## LaMgPd$_6$ [No. 123]
r2SCAN results
imaginary dielectric function ε$_2$ (interband only) at 3 eV: 16
imaginary dielectric function ε$_2$ (interband only) at 5 eV: 7.5

## Sc$_5$Ni$_2$Ga$_5$ [No. 12]
r2SCAN results
imaginary dielectric function ε$_2$ (interband only) at 0.5 eV: 53
imaginary dielectric function ε$_2$ (interband only) at 0.75 eV: 33
imaginary dielectric function ε$_2$ (interband only) at 1 eV: 29
imaginary dielectric function ε$_2$ (interband only) at 1.25 eV: 28
imaginary dielectric function ε$_2$ (interband only) at 1.5 eV: 22
imaginary dielectric function ε$_2$ (interband only) at 2 eV: 19